DFT results

| formula | symmetry | system | theory | result | experiment |
|---|---|---|---|---|---|
| Rh2Fe3Ca8 | No. 221 | - | PBE | total magnetic moment per atom 0.64 μB/atom | - |
| Ti3HfN4 | No. 12 | +2.4% biaxial strain parallel to (100), zero out-of-plane strain | PBEsol | near-Fermi-level density of states (DOS, window half-width ≈ 0.4 eV) 0.417 states/eV per atom; energy relative to the unstrained structure 22.37 meV atom⁻¹; half-trace of the in-plane stress tensor (compression negative) 14.59 GPa | - |
| NiYBaO4 | No. 62 | - | r²SCAN | total magnetic moment per atom 0.14 μB/atom | - |
| Na2Rb2PBr | No. 99 | - | MS2 | computed minimum direct band gap 0.599 eV | - |
| zircon-type LuPO4 | No. 141 | pressure: 5 GPa | PBEsol | computed band gap E_g 6.17 eV | LuPO4 (I41/amd) at ambient pressure: band gap = 8.27 eV (approximate) |
| Ni3CoGe2Si2 | No. 6 | - | PBEsol | theoretical density 7.344 g/cm^3; average distance from each atom to its closest neighbor 2.288 Å; a 5.286 Å; lattice parameter b 3.264 Å; lattice parameter c 5.719 Å; conventional-cell β 90.04 degrees | - |
| MgKAs | No. 129 | biaxial ε_∥ = -3%, (100) plane | HSE06@PBE | computed minimum direct band gap 1.954 eV | - |
| TiZrS4 | No. 164 | - | LDA | average volume per atom 19.2 Å³ per atom | - |